First-principles data

Calculations on Mn2Rh2BiSb (P-4m2) with mBEEF (remark: doubtful: it includes the strain energy of another functional's geometry) yield an excess enthalpy over a mechanical mixture of F-43m MnRhSb and F-43m MnRhBi of 1.967 meV per atom.